DFT results

| formula | symmetry | case | method | remark | result |
|---|---|---|---|---|---|
| beta-Si3N4 | P63/m | interstitial Ti, net spin 3 μB at charge +1 and 2 μB at charge 0 | r²SCAN + one-dimensional multiphonon theory with HSE06 coupling | one charge is never the lowest (negative U); the carrier changes its orbital on the way; from an extrapolated curve; other routes probably dominate; such values missed their lab check badly, and real capture can be far faster | direct multiphonon capture cross-section at 300 K (electron capture at charge +1) 6.5e-18 cm² |
| gaseous Ru(CO)(PMe3)⁻ | - | doublet, anion of: carbonyl(trimethylphosphine)ruthenium | ωB97X-D3(BJ) | - | Hirshfeld charge on the Ru atom -0.31 e; Hirshfeld charge on the carbonyl ligand -0.48 e; Hirshfeld charge on the trimethylphosphine ligand -0.21 e; Hirshfeld spin population on the Ru atom 0.67; Hirshfeld spin population on the carbonyl ligand 0.18; Hirshfeld spin population on the trimethylphosphine ligand 0.15 |